Simulation summary

At the hybrid DFT (HSE06) level, a Si vacancy near the interface of SiO2 on the polar faces of 4H-SiC (model 4) (in 4H-SiC, 3.8 Å from C-face SiO2/4H-SiC(000-1) interface 2, site coordinated by 4 C) (remark: one site in one model; a metastable level; the defect moves or rebonds away from this site; this method missed its lab check) shows an ε(+1/-1) − E_VBM, 4H-SiC of 2.04 eV.